Simulation summary

We ran r2SCAN+rVV10 on a freestanding (-101)-oriented monoclinic ZrO₂ (P21/c) thin film with a thickness of 8 cation layers (at +3% biaxial strain, bare) (remark: not checked against measurements; the k-mesh can miss a band edge) and found that its VBM depth below the mean vacuum level of the two faces is 6.54 eV, its E_vac − E_CBM averaged over both faces is 2.13 eV and its calculated bandgap (counting any surface states) is 4.41 eV.

When a Pca2_1 HfO₂ (001) slab in vacuum (6 cation layers) (polar axis c, with 2 H2O taken up on each face and 1 × (H⁺ taken off on the positive face and H⁺ added on the negative face) per 26 Å² cell) is calculated with one-shot HSE06 on r2SCAN+rVV10 orbitals and geometries (remark: not checked against measurements; sensitive to the arrangement of H; the k-mesh can miss a band edge), the ionization energy at the positive polar face is 6.80 eV, the E_vac − E_VBM at the negative polar surface is 6.03 eV, the E_vac − E_CBM at the positive polar face is 1.41 eV, the electron affinity of the negative polar surface is 0.65 eV and the calculated bandgap (counting any surface states) is 5.38 eV.